At the HSE06 (relaxed in HSE06) level, a molecule of O<sub>2</sub> occupying an interstice in an amorphous oxide of Ga and Zn in the atomic ratio 5:1 (remark: a learned potential made the glass; not checked against measurements, and a related check on crystals missed) shows a site-to-site σ of the effective U beside voids of 0.31 eV.